First-principles data

r2SCAN gives Heusler Ru2MnSi (space group Fm-3m) a mass density of 9.30 g/cm^3, an energy relative to competing phases of -111 meV atom⁻¹, a cohesive energy of 5.69 eV atom⁻¹ and a density of states at the Fermi level of 0.49 per eV per atom.

HSE06 gives Ga27As26N (space group P1) a mass density of 5.28 g/cm^3 and an energy relative to competing phases of 30 meV atom⁻¹.

r2SCAN predicts that LaNi4O12As3 (space group P1, #1) has a mass density of 5.37 g/cm^3, an energy relative to competing phases of 150 meV atom⁻¹ and a cohesive energy of 4.78 eV atom⁻¹.

r2SCAN predicts that CoBi2O6 (space group P321, #150) has a mass density of 8.55 g/cm^3, an energy relative to competing phases of 24 meV atom⁻¹, a cohesive energy of 4.01 eV atom⁻¹ and a density of states at the Fermi level of 0.40 per eV per atom.

r2SCAN gives Al8IrY2 (space group P4/mmm, #123) a mass density of 4.79 g/cm^3, an energy relative to competing phases of 25 meV atom⁻¹, a cohesive energy of 4.61 eV atom⁻¹ and a density of states at the Fermi level of 0.26 per eV per atom.

r2SCAN gives perovskite PbRuO3 (space group Pnma) a mass density of 9.56 g/cm^3, an energy relative to competing phases of 103 meV atom⁻¹, a cohesive energy of 4.66 eV atom⁻¹ and a density of states at the Fermi level of 0.27 per eV per atom.

r2SCAN gives YCu3Ni4O12 (space group Im-3) a mass density of 6.41 g/cm^3, an energy relative to competing phases of -12 meV atom⁻¹, a cohesive energy of 4.73 eV atom⁻¹ and a density of states at the Fermi level of 0.17 per eV per atom.

PBEsol predicts that Sn3KTe4 (space group Cmmm, #65) has a mass density of 5.86 g/cm^3 and a density of states at the Fermi level of 0.45 per eV per atom.

r2SCAN+U gives PbCo7B16O32 (space group C2) a mass density of 4.66 g/cm^3 and an energy relative to competing phases of 90 meV atom⁻¹.

r2SCANh predicts that Ta8ScLu7O32 (space group C2, #5) has a mass density of 9.25 g/cm^3 and an energy relative to competing phases of 5 meV atom⁻¹.

r2SCAN gives TlPdDy (space group P-62m, #189) a mass density of 11.95 g/cm^3, an energy relative to competing phases of -17 meV atom⁻¹ and a density of states at the Fermi level of 0.75 per eV per atom.

r2SCAN gives Gd2HfB4 (space group C2/m) a mass density of 9.11 g/cm^3, an energy relative to competing phases of 49 meV atom⁻¹, a cohesive energy of 6.25 eV atom⁻¹ and a density of states at the Fermi level of 0.28 per eV per atom.